With r2SCAN, we obtain for CaBiO3 (space group P21/c) a B<sub>0</sub> of 124 GPa.

Calculations on Bi2Sn2O7 (space group Cc) with r2SCAN yield a B<sub>0</sub> of 117 GPa.

Calculations on YbAgGe (space group P-62m) with PBEsol yield a B<sub>0</sub> of 80 GPa.

Calculations on the Ta-W-Fe compound Ta<sub>24</sub>W<sub>7</sub>Fe (space group Fmmm, #69) with r2SCAN yield a B<sub>0</sub> of 220 GPa.